DFT results

IrMnNi2O8 (space group Cmmm) was studied in r2SCAN+U, where its m(Ni) equals 1.60 Bohr magnetons, its m(Mn) equals -2.36 Bohr magnetons and its m(Ir) equals -0.05 Bohr magnetons.
Within DFT-r2SCAN, Ru6V5Ta (space group Cmmm) is found to have a m(Ta) of 0.08 Bohr magnetons.
Within r2SCAN+U, CuMg2P2O8 (space group P-1) is found to have a m(Cu) of 0.73 Bohr magnetons.
Within r2SCAN+rVV10, GdRbP2Se6 (space group P21) is found to have a m(Gd) of 7.02 Bohr magnetons.
Within r2SCAN+rVV10, MnCe3Rb4S8 (space group R-3m) is found to have a m(Mn) of 4.51 Bohr magnetons.
Within DFT-r2SCAN, Pd6NiMo2 (space group Fmmm) is found to have a m(Mo) of 0.17 Bohr magnetons and a m(Ni) of 0.59 Bohr magnetons.
Within DFT-r2SCAN, BaBeNpN3 (space group P-1) is found to have a m(Np) of 1.81 Bohr magnetons.
NiCuFrF6 (space group Imma) was studied in r2SCAN+U, where its m(Cu) equals 1.17 Bohr magnetons and its m(Ni) equals -1.63 Bohr magnetons.